1. anatase HfO2 [I41/amd], Hf-site Pd, 1 in 10: DFT (PBE) lattice constant a 4.010 Å, lattice constant c 10.43 Å, mean distance from the doped site to its 6 nearest neighbours 2.041 Å, change in volume per atom -1.129 %
2. Al4AsSb3 [Amm2], Al-site Pb (next to 4 Sb), 1 in 16: DFT (r2SCAN) lattice constant a 4.330 Å, lattice constant b 8.610 Å, lattice constant c 12.16 Å, mean distance from the doped site to its 4 nearest neighbours 2.894 Å, change in volume per atom 1.956 %
3. ScInGa2O6 [P-3m1]: DFT (PBEsol) lattice constant a 3.308 Å, lattice constant c 11.87 Å, density 5.835 g/cm³, mean distance to the nearest neighbour 1.979 Å, shortest distance between two atoms 1.910 Å
4. TaMoS2Te2 [P-6m2], Mo-site Ga, 1 in 4: rev-vdW-DF2 lattice constant a 3.441 Å, lattice constant c 12.98 Å, mean distance from the doped site to its 6 nearest neighbours 2.546 Å, change in volume per atom 2.318 %